First-principles data

crystal  case  theory  remark  lowest of the three normal-mode frequencies of chlorine in a rigid host [cm⁻¹]  second-highest of the three vibrational frequencies of Cl in the frozen host [cm⁻¹]  Cl vib. freq. (highest of 3, fixed host) [cm⁻¹]
an extra Cl atom in amorphous Ti35Al15N50  in one cell, at the most stable site, with nearby atoms Al 2.47, Ti 2.47, Ti 2.57, Al 2.74, N 2.79, N 2.83 Å away  r²SCAN  a most stable site has a host atom moved to another place, and a lower one may have been missed; a learned potential made the glass  216  251  269